Computed values

O vacancy holding one H in amorphous In-Hf oxide (In:Hf = 5:1), mean over sites / DD-PBE0 (remark: a learned potential made the glass; not checked against measurements; leaves out levels buried in the valence band, so may be too shallow; some of its traps are shallow in r2SCAN, and may ionise in a larger cell) / filled Kohn-Sham defect level relative to the conduction band minimum (charge -1): -1.32 eV
an O vacancy holding one H in amorphous In-Ga-Sn oxide (In:Ga:Sn = 1:1:1), mean over sites / HSE06 (remark: a learned potential made the glass; not checked against measurements; leaves out levels buried in the valence band, so may be too shallow; some of its traps are shallow in r2SCAN, and may ionise in a larger cell) / filled Kohn-Sham defect level relative to the conduction band minimum (charge -1): -0.77 eV